Calculated properties

Hf2C [P-3m1] / r2SCAN / density of states within about 0.2 eV of the Fermi level 0.618 states/eV per atom / mean Fermi velocity 3.662 10⁵ m/s